Computed values

| formula | system | functional | remark | energy barrier for migration along [-101] of the pair formed by Ru on a Cu site and a Cu vacancy [eV] | energy barrier for migration along [1-21] of the pair formed by Ru on a Cu site and a Cu vacancy [eV] |
|---|---|---|---|---|---|
| Ru interface diffusion at the Cu(111) ∥ TaN(0001) CSL interface (WC-type TaN, Ta termination) | 4:3 coincidence cell, rotation angle 30°, TaN strained by -0.6% and -0.6% | PBEsol | the same calculation in r2SCAN missed its lab check; an idealized interface; may depend on the cell's width | 1.21 | 1.21 |